Calculated properties

indium silver oxide (InAgO) (P4/mmm)
functional: SevenNet-0 (machine-learned potential)
remark: doubtful: it relaxed to a cell whose proportions differ from the given one's by over 8%
softest optical mode frequency at q = 0 (negative if unstable): -44.81 cm⁻¹

1T-titanium diselenide, at 6 GPa
functional: optB88-vdW
softest optical mode frequency at q = 0 (negative if unstable): 146.9 cm⁻¹

cubic sodium selenoantimonate, +2% biaxial strain in the (001) plane
functional: MACE-MPA-0 (machine-learned potential)
softest optical mode frequency at q = 0 (negative if unstable): 40.17 cm⁻¹

wurtzite gallium arsenide (P63mc), +1.5% uniaxial strain along [0001]
functional: PW91
softest optical mode frequency at q = 0 (negative if unstable): 57.61 cm⁻¹

tantalum vanadium nitride (TaVN2) (P-6)
functional: PET-OMat-S (machine-learned potential)
softest optical mode frequency at q = 0 (negative if unstable): 147.7 cm⁻¹

indium zinc arsenide (InZnAs) (F-43m)
functional: GGA-PBEsol
softest optical mode frequency at q = 0 (negative if unstable): 93.40 cm⁻¹

trigonal Te (P3121)
functional: PET-OMat-S+D3(BJ) (machine-learned potential)
softest optical mode frequency at q = 0 (negative if unstable): 81.22 cm⁻¹

wurtzite copper iodide
functional: GFN1-xTB (tight binding)
softest optical mode frequency at q = 0 (negative if unstable): 44.45 cm⁻¹

cubic BaTiO3 (Pm-3m), at 4 GPa
functional: GGA-PBEsol
remark: doubtful
softest optical mode frequency at q = 0 (negative if unstable): -134.8 cm⁻¹

Li5N2ScTe (P4/mmm)
functional: DFT-LDA
softest optical mode frequency at q = 0 (negative if unstable): 108.3 cm⁻¹

sodium manganese indium selenide (NaMn2InSe4) (I-42m)
functional: SevenNet-l3i5 (machine-learned potential)
softest optical mode frequency at q = 0 (negative if unstable): 50.47 cm⁻¹

LiCuO (I4/mmm)
functional: GGA-PBE
softest optical mode frequency at q = 0 (negative if unstable): 93.30 cm⁻¹

hafnium tantalum silicide (HfTa3Si4) (Pmmn)
functional: PET-OMAD-S (machine-learned potential)
softest optical mode frequency at q = 0 (negative if unstable): -53.01 cm⁻¹

zirconium tungsten molybdenum silicide (ZrWMo2Si4) (Pmm2)
functional: PET-OMat-S (machine-learned potential)
softest optical mode frequency at q = 0 (negative if unstable): 56.17 cm⁻¹

AlBN2 (P3m1)
functional: GGA-PBEsol
softest optical mode frequency at q = 0 (negative if unstable): 301.7 cm⁻¹
average ε∞: 4.936

intermetallic FePt2 (I4/mmm)
functional: EAM (force field)
softest optical mode frequency at q = 0 (negative if unstable): 93.86 cm⁻¹

intermetallic NiNbMo2 (Fm-3m)
functional: r²SCAN
softest optical mode frequency at q = 0 (negative if unstable): 103.4 cm⁻¹

intermetallic ScIrPd (Imma)
functional: MACE-MPA-0 (machine-learned potential)
softest optical mode frequency at q = 0 (negative if unstable): -44.54 cm⁻¹

PdNi3Si4 (Pm)
functional: PET-OMat-S (machine-learned potential)
softest optical mode frequency at q = 0 (negative if unstable): 125.2 cm⁻¹

Ba2ISb (P4/mmm)
functional: revPBE+D3(BJ)
softest optical mode frequency at q = 0 (negative if unstable): 33.66 cm⁻¹

ClMg2P (R3m), +1.2% biaxial strain in the (0001) plane
functional: MACE-MPA-0 (machine-learned potential)
softest optical mode frequency at q = 0 (negative if unstable): 60.17 cm⁻¹

IrCo4Si10 (I4/mmm)
functional: GFN1-xTB (tight binding)
softest optical mode frequency at q = 0 (negative if unstable): 59.31 cm⁻¹

TiMoN2 (P3m1)
functional: PET-MAD-S 1.6 (machine-learned potential)
softest optical mode frequency at q = 0 (negative if unstable): 125.8 cm⁻¹

cubic cesium antimonide (Fm-3m), +2.4% biaxial strain in the (110) plane
functional: PET-OMAD-S (machine-learned potential)
softest optical mode frequency at q = 0 (negative if unstable): 38.14 cm⁻¹

half-Heusler LuPtBi (F-43m)
functional: PET-OMat-S (machine-learned potential)
softest optical mode frequency at q = 0 (negative if unstable): 113.3 cm⁻¹

cobalt ruthenium silicide (CoRu3Si8) (Cmmm)
functional: MACE-MPA-0 (machine-learned potential)
remark: doubtful: it relaxed to a cell whose proportions differ from the given one's by over 8%
softest optical mode frequency at q = 0 (negative if unstable): 64.55 cm⁻¹

zinc-blende mercury selenide, +2.4% biaxial strain in the (111) plane
functional: PET-MAD-S 1.6 (machine-learned potential)
softest optical mode frequency at q = 0 (negative if unstable): 99.21 cm⁻¹

TiHfSi (P63/mmc)
functional: PET-OMAD-S (machine-learned potential)
softest optical mode frequency at q = 0 (negative if unstable): 108.0 cm⁻¹

rutile tin dioxide, +2% biaxial strain in the (001) plane
functional: GGA-PBE
softest optical mode frequency at q = 0 (negative if unstable): 125.6 cm⁻¹

tantalum chromium carbide (Ta2CrC3) (Immm)
functional: MACE-MPA-0 (machine-learned potential)
softest optical mode frequency at q = 0 (negative if unstable): -73.32 cm⁻¹

titanium aluminide (Cmmm)
functional: r²SCAN
softest optical mode frequency at q = 0 (negative if unstable): 278.4 cm⁻¹

Ge3O8Si (C2/m)
functional: GGA-PBEsol
softest optical mode frequency at q = 0 (negative if unstable): 167.8 cm⁻¹
average ε∞: 4.124
directionally averaged long-wavelength refractive index: 2.031